Simulation summary

crystal  system  functional  remark  nuclear quadrupole coupling constant C_Q of ²H [MHz]  electric field gradient asymmetry parameter
amorphous InGaZnO4  H atom (neighbours Ga at 1.73 Å (which has 4 O), In at 2.11 Å (5 O), In at 2.45 Å (5 O); nearest O at 2.56 and 2.66 Å) at an O vacancy holding one H (charge +1; as H on metal; the missing O was bonded to 3 In and 1 Ga; nearest metals Ga at 1.9 Å, In at 2.2 Å, In at 2.4 Å, In at 2.6 Å and Ga at 3.6 Å)  HSE06 on r2SCAN geometries  such values missed their lab check, which had only other elements; a learned potential made the glass  0.058  0.21